Calculated properties

compound  method  remark  result
a-SiO2/Ca3Au interface  r²SCAN with HSE06 band edges  a learned potential made the glass; doubtful  p-type barrier height 6.073 eV
Ga3Ir on amorphous ZrO2  r²SCAN with HSE06 band edges  a learned potential made the glass; doubtful  p-type barrier height 4.126 eV
a-ZrO2/Ta3Sn interface  r²SCAN with HSE06 band edges  a learned potential made the glass; doubtful  p-type barrier height 3.721 eV
a-Ga0.7Al0.3O0.91N0.39/4H-SiC insulator-semiconductor interface  r²SCAN with hybrid band edges  a learned potential made the glass  hole injection barrier 1.63 eV
a-Al2O3/crystalline HfMoC2 interface, with 2 O/nm² at the interface  r²SCAN with HSE06 band edges  a learned potential made the glass; doubtful  p-type barrier height 4.514 eV
a-HfSiO4/Os interface  r²SCAN with HSE06 band edges  a learned potential made the glass; doubtful  p-type barrier height 4.126 eV
a-Al0.9Hf0.1O1.55/4H-SiC insulator-semiconductor interface  r²SCAN with hybrid band edges  a learned potential made the glass  hole injection barrier 3.011 eV
a-ZrO2/IrPb interface  r²SCAN with HSE06 band edges  a learned potential made the glass; doubtful  p-type barrier height 3.798 eV